Task: estimate the DFT (PBEsol) result for the band of the Si-H stretch of SiH2 bonded to C and Ge (2 modes per cell) at the reacting site after the step SiH3CH3(g) → SiH2CH3* + H* (at the two atoms of one dimer (bare Ge and bare Ge)) on Si (001) (2×1 phase, H-capped elsewhere) (cell covering 2.4 square nanometres) (remark: not checked against measurements; the product may have lower forms).
Answer: IR intensity per cell with the field normal to the surface 24 km/mol

Task: estimate the r2SCAN+rVV10 result for the band of the antisymmetric deformation of CH3 bonded to N (the lower in wavenumber of 2 such; one mode per cell) at the reacting site after the step O-Hf(C5H5)(NMe2)2* → O-HfH(C5H5)(NMe2)* + MeN=CH2 (earlier: HfCp(NMe2)3 binds at O-H and loses NMe2 as HNMe2) on alpha-cristobalite SiO2 (101) surface carrying 4.9 × 10¹⁴ single silanols/cm² (cell covering 1.6 square nanometres) (remark: not checked against measurements; the product may have lower forms).
Answer: IR intensity per cell with the field normal to the surface 0.3 km/mol

Q: What does r2SCAN+rVV10 give for the band of the symmetric Ru-O stretch of O bonded to C and three Ru (mixed with the skeletal bend at Ru bonded to O and 9 Ru; motion of the slab's own bonds; one mode per cell) at the reacting site before the step OMe* + H* → MeOH (earlier: MeOH dissociates at a bond to H) on adsorbate-free Ru(0001) (cell covering 1.0 square nanometres) (remark: not checked against measurements)?
A: The IR intensity per cell with the field normal to the surface is 0.5 km/mol.

Q: What does r2SCAN+rVV10 give for the band of the antisymmetric Si-Cl stretch of Cl bonded to Si (mixed with the skeletal bend at Si bonded to three Cl and O; 2 modes per cell) at the reacting site after the step O-H* + SiCl4 → O-SiCl3* + HCl on hydroxylated α-Al2O3(0001) surface with 15.3 bridging OH groups per nm² (cell covering 1.4 square nanometres) (remark: not checked against measurements; the product may have lower forms; less sure, as it couples to atoms that were held)?
A: The IR intensity per cell with the field normal to the surface is 2.1 km/mol.

Task: estimate the DFT (PBEsol) result for the band of the skeletal bend at C bonded to As and three C (mixed with the bend of AsH bonded to Al and C; bend of AsH bonded to three Al; the 2nd highest in wavenumber of 3 such; one mode per cell) at the reacting site after the step AsH2C(CH3)3(g) → AsHC(CH3)3* + H* (at two bonded surface atoms (bare Al and bare As)) on clean AlAs(110) (cell covering 1.4 square nanometres) (remark: not checked against measurements; the product may have lower forms; rough, from few k-points).
Answer: total in-plane IR intensity per cell (both components added) 2.2 km/mol

Task: estimate the r2SCAN+rVV10 result for the band of the antisymmetric N-H stretch of weakly hydrogen-bonded NH2 bonded to Si (mixed with the symmetric N-H stretch of hydrogen-bonded NH2 bonded to Si; one mode per cell) on NH2/NH-terminated amorphous Si3N4 (4.3 NH2/nm², 4.3 NH/nm²) (cell covering 1.2 square nanometres) (remark: not checked against measurements; one small patch, and a learned potential made the glass).
Answer: IR intensity per cell with the field normal to the surface 2.0 km/mol

Q: What does rev-vdW-DF2 give for the band of the bend of OH bonded to Ge (the lower in wavenumber of 2 such; one mode per cell) at the reacting site after the step O-H* + SiMe3(NMe2) → O-SiMe3* + HNMe2 on Ge(100)-2×1 saturated with one OH and one H per dimer (OH groups aligned on one side of the row) (cell covering 1.3 square nanometres) (remark: not checked against measurements; the product may have lower forms)?
A: The IR intensity per cell with the field normal to the surface is 25 km/mol.

Task: estimate the r2SCAN+rVV10 result for the band of the symmetric Si-C stretch of CH3 bonded to Si (mixed with the wag of NH2 bonded to Al; one mode per cell) at the reacting site after the step N-H* + SiMe3(NMe2) → N-SiMe3* + HNMe2 on NH2/H-terminated AlN(10-10) (one NH2 on each surface Al, one H on each surface N) (cell covering 0.9 square nanometres) (remark: not checked against measurements; the product may have lower forms; less sure, as it couples to atoms that were held).
Answer: IR intensity per cell with the field normal to the surface 0.4 km/mol

Task: estimate the rev-vdW-DF2 result for the band of the scissor of CH2 bonded to C and S (one mode per cell) at the reacting site after the step EtSH → SEt* + H* (EtSH dissociates at a bond to H) on adsorbate-free Cu(111) (cell covering 0.9 square nanometres) (remark: not checked against measurements; the product may have lower forms).
Answer: IR intensity per cell with the field normal to the surface 0.1 km/mol

Task: estimate the DFT (PBEsol) result for the band of the O-H stretch of OH bonded to three Hf (one mode per cell) at the reacting site after the step O-H* + HfCl4 → O-HfCl3* + HCl on hydroxylated (001)-oriented monoclinic HfO2 surface with 7.6 × 10¹⁴ bridging OH/cm² (cell covering 1.1 square nanometres) (remark: not checked against measurements; the product may have lower forms; rough, from few k-points).
Answer: total in-plane IR intensity per cell (both components added) 160 km/mol

Task: estimate the r2SCAN+rVV10 result for the band of the O-H stretch of hydrogen-bonded OH bonded to three Mg (2 modes per cell) at the reacting site after the step O-H* + MoO2Cl2 → O-MoO2Cl* + HCl on hydroxylated MgO(111), with 13.1 bridging OH per nm² (0.9 nm² cell) (remark: not checked against measurements; the product may have lower forms).
Answer: IR intensity per cell with the field normal to the surface 45 km/mol

Q: What does DFT (PBEsol) give for the band of the less bonded N-H stretch of hydrogen-bonded NH2 bonded to Ga (3 modes per cell) on GaN(0001) with NH2 and NH3 coadsorbed in a 3:1 ratio and occupying all top-layer Ga sites (cell covering 1.0 square nanometres) (remark: not checked against measurements; the slab has an unscreened polarization field; rough, from few k-points)?
A: The total in-plane IR intensity per cell (both components added) is 210 km/mol.

Task: estimate the r2SCAN+rVV10 result for the band of the Si-H stretch of SiH bonded to three C (2 modes per cell) at the reacting site before the step H* + H* → H2(g) (at two neighbouring atoms of a step's edge (Si-H and Si-H); with very narrow terraces) on H-terminated 4H-SiC(000-1) with bilayer steps (cell covering 2.6 square nanometres) (remark: not checked against measurements).
Answer: IR intensity per cell with the field normal to the surface 12 km/mol